Compound	Symmetry	Method	Remark	Net magnetic moment [μB per atom]
Pt$_2$ZrIn	Fm$\bar{3}$m, no. 225	r2SCAN	-	0.00
Rb$_2$BaW$_2$O$_8$	C2/c, no. 15	r2SCAN	-	0.00
Zr$_2$FeCo	Fm$\bar{3}$m, no. 225	r2SCAN	-	0.32
KLaSnH	Cmcm, no. 63	r2SCAN	-	0.00
CaRhSi	P4/nmm, no. 129	r2SCAN	-	0.00
Ir2P	Fm-3m	PBE	-	0.00
BaLa$_2$C$_6$	I4/mmm, no. 139	r2SCAN+rVV10	-	0.00
NaLiMoO$_4$	Pnma, no. 62	r2SCAN	-	0.00
BaLaGe	Pnma, no. 62	r2SCAN	-	0.30
BaSeS	P$\bar{1}$, no. 2	r2SCAN+rVV10	-	0.00
ScAlTeO$_6$	P312, no. 149	LDA	-	0.00
BaZrF$_6$	R$\bar{3}$, no. 148	r2SCAN	-	0.00
Ag$_{11}$Sb	Cmcm, no. 63	r2SCAN	-	0.00
CaIn$_2$Te$_4$	Cccm, no. 66	r2SCAN+rVV10	-	0.00
TlInSe$_2$	I4/mcm, no. 140	HSE06+D3	-	0.00
RaBeSe$_2$	C2/c, no. 15	r2SCAN+rVV10	-	0.00
RhF$_2$	P2$_1$/c, no. 14	r2SCAN	-	0.00
KScAsF	P4/mmm, no. 123	r2SCAN+rVV10	-	0.00
Be$_2$Al$_3$As$_3$I$_4$	C222$_1$, no. 20	r2SCAN+rVV10	-	0.00
Zr$_2$BBr$_2$	R$\bar{3}$m, no. 166	rev-vdW-DF2	-	0.00
TlPb2Br4Cl3	C2/m	r2SCAN+rVV10	-	0.00
CeAlSi$_2$	P$\bar{3}$m1, no. 164	r2SCAN	the magnetic order is undecided	0.25
NaLi3SiO4	I41/a	r2SCAN	-	0.00
Rb2ThH6	P-62m, #189	r2SCAN	-	0.00